{"formula": "HfSiTe", "sg": "P4/nmm", "xc": "WC", "DOS within ~0.2 eV of EF [states/eV per atom]": 0.192}
{"formula": "face-centered cubic Ar", "observed": "density = 1.77 g/cm³ (fcc), a = 5.31 Å (fcc, lower-temperature entry of two)", "xc": "HSE06+D3", "density [g cm⁻³]": 1.520, "average nearest-neighbor distance [Å]": 3.952, "length of lattice vector a [Å]": 5.588, "avg. NN distance at the Ar site (12 neighbors) [Å]": 3.952}
{"formula": "MgAu2Al", "sg": "Fm-3m", "xc": "HSE06", "cell volume per atom [Å^3/atom]": 17}
{"formula": "Ba3LaAu4", "sg": "P4/mmm", "xc": "HSE06", "computed band gap [eV]": 0.0}
{"formula": "ilmenite-type ZnTiO3", "sg": "R-3", "case": "+3% biaxial strain in the (0001) plane, other dimensions held", "xc": "HSE06", "average electron effective mass [m₀]": 2.85}
{"formula": "L10 NiPt", "sg": "P4/mmm", "case": "-1.2% biaxial strain in the (100) plane", "observed": "unstrained Pt0.5Ni0.5 (alloy, disordered fcc, Fm-3m): band gap = 0 eV (a metal, no gap)", "xc": "r2SCAN+SOC", "computed band gap [eV]": 0.0}
{"formula": "K2BaSnI6", "sg": "R3", "case": "at 2 GPa", "xc": "PBEsol", "computed band gap [eV]": 2.8}
{"formula": "FeGaO3", "sg": "P63/mmc", "case": "spins 90° spiral", "observed": "FeGaO3 (Pc2_1n, Pna21): ordered moment = 4.5 μB (for Fe, Fe2 site)", "xc": "LDA+U", "maximum site-projected spin moment [μ_B]": 4.284}
{"formula": "MgBeZn2Se4", "sg": "Aem2", "xc": "PBEsol", "average electron effective mass [m₀]": 0.15}
{"formula": "MgPd4Zn4", "sg": "I4/mmm", "xc": "vdW-DF2", "DOS within ~0.2 eV of EF [states/eV per atom]": 0.395}
{"formula": "CaCoAs2", "sg": "P4/nmm", "case": "at 6 GPa", "xc": "LDA", "cell volume per atom [Å^3/atom]": 17}
{"formula": "Y2PtPd3", "sg": "R-3m", "xc": "PBEsol", "cell volume per atom [Å^3/atom]": 18}
{"formula": "Cu2CdSiS2Se2", "sg": "C2", "xc": "PET-OMat-S (machine-learned potential)", "cell volume per atom [Å^3/atom]": 21}
{"formula": "BaCa2CuSi2O8", "sg": "P-3m1", "xc": "PBEsol+SOC", "DOS within ~0.4 eV of EF [states/eV per atom]": 0.182, "maximum site-projected spin moment [μ_B]": 0.685, "magnitude of the largest atomic orbital magnetic moment [μ_B]": 0.090}
{"formula": "MoPSb", "sg": "Cmc21", "case": "-2.4% biaxial strain in the (100) plane", "xc": "PBEsol", "DOS within ~0.2 eV of EF [states/eV per atom]": 0.253, "total energy per atom referenced to zero strain [meV atom⁻¹]": 19.61, "⟨σ∥⟩ (tension positive) [GPa]": -7.572}
{"formula": "Ba2SrCaSe3S", "sg": "C2/m", "case": "C2/m order with 42% unlike pairs", "xc": "PBEsol", "cell volume per atom [Å^3/atom]": 30}